{"compound": "Ga1 In1 O3", "space_group": "P63/mmc, no. 194", "system": "temperature: 300, grain: 20", "method": "Boltzmann equation in PET-MAD, on a structure that the potential relaxed and DFT didn't", "average lattice thermal conductivity at room temperature from the Boltzmann transport equation with a machine-learned potential [W/mK]": 22.40, "phonon thermal conductivity in the direction of highest conductivity at room temperature from Boltzmann transport calculations with an ML potential [W/mK]": 24.57, "MLIP-BTE phonon thermal conductivity at room temperature, minimised over all directions [W/mK]": 18.06, "max-to-min anisotropy ratio of the phonon thermal conductivity at room temperature from BTE calculations with a machine-learned force field": 1.36, "Tr(κL)/3 of the isotope-pure crystal at room temperature from the phonon Boltzmann equation with an ML interatomic potential [W/mK]": 22.54, "MLIP-BTE average phonon linewidth normalized by frequency at room temperature [%]": 1.57}
{"compound": "AgAuZn2", "space_group": "Fm-3m", "method": "DFT (r2SCAN)", "minimum over directions of the r2SCAN phonon-limited resistivity ρ at room temperature [μΩ cm]": 6.55, "maximum-to-minimum directional resistivity ratio from the r²SCAN functional": 1.00, "r2SCAN electron-phonon resistivity at 77 K in the Ziman approximation [μΩ cm]": 1.44, "temperature coefficient of the phonon-limited resistivity at room temperature in r2SCAN [% per K]": 0.342, "Drude momentum relaxation time at room temperature calculated with r²SCAN [fs]": 8.6, "r2SCAN plasma frequency [eV]": 9.30}
{"compound": "Ti3WO", "space_group": "P4/mmm", "method": "DFT (r2SCAN)", "G [GPa]": 79, "modulus of elasticity [GPa]": 206}
{"compound": "Se2 Te1", "space_group": "R-3m, no. 166", "method": "r²SCAN+rVV10", "ρ [g/cm³]": 5.64, "energy above the convex hull of competing phases [meV atom⁻¹]": 19, "atomization energy per atom [eV/atom]": 2.63}
{"compound": "CaCu6O8", "space_group": "Fm-3m", "method": "DFT (r2SCAN)", "remark": "the magnetic order is undecided", "largest atom-resolved magnetic moment [Bohr magnetons]": 0.46, "μ0M [T]": 0.12, "absolute value of the spin polarization at EF [%]": 42, "energy by which FM order is favored over the best competing order [meV per magnetic atom]": -10}
{"compound": "Ba3Si4H2", "space_group": "C2/c", "system": "(101) surface", "method": "DFT (r2SCAN)", "surface energy σ [J/m2]": 0.33}
{"compound": "F1 La3 N4 Si1", "space_group": "Pnma, no. 62", "method": "r²SCANh", "remark": "without LO-TO splitting", "highest phonon wavenumber at q = 0 (without LO–TO splitting) [cm⁻¹]": 867}
{"compound": "monoclinic FeNbO4", "space_group": "P2/c", "system": "(11-1) surface", "method": "r²SCAN+U", "surface energy σ [J/m2]": 0.97}